## rhombohedral LaLuO2(11-20) slab (R-3m, No. 166), 8.4 Å film
r²SCAN results
surface energy: 1.50 J m-2

## rhombohedral lithium azide(11-20) slab (R-3m, No. 166), 6.5 Å film
sX-LDA results
calculated energy gap: 4.85 eV